Calculations on Li on Mg's site next to Li on Mg's site in MgO in Fm-3m (charge -1, spin 1/2, about C2v symmetry, nucleus: Mg with 6 O at 2.09 to 2.17 Å, 4.59 Å from the atom with the most spin, mean of 2 alike) with r²SCAN on HSE06 geometries (remark: HSE06, which gave the structure, may spread the hole too far; the isotropic part lacks core polarization) yield an isotropic ²⁵Mg hyperfine coupling a of 0.61 MHz and an axial ²⁵Mg hyperfine coupling b (A∥ = a + 2b) of -0.13 MHz.
Calculations on a nearest-neighbor Mg_Si–Ti_Si pair in 4H-SiC in P63mc (4H polytype, charge 0, spin 1, on the quasi-cubic site of Si and the quasi-cubic site of Si, about C1 symmetry, nucleus: Mg with 4 C at 2.04 to 2.14 Å, part of the defect, 2.14 Å from the atom with the most spin) with DD-PBE0 on HSE06 geometries (remark: the ground state is unsure; the isotropic part lacks core polarization) yield an isotropic ²⁵Mg hyperfine coupling a of 6.92 MHz and an axial ²⁵Mg hyperfine coupling b (A∥ = a + 2b) of 1.68 MHz.